Computed values

Au2GeSb (space group R-3m)
functional: DFT (r2SCAN)
mean Bader charge (Au): -0.54 e
mean Bader charge (Ge): 0.49 e
mean Bader charge (Sb): 0.59 e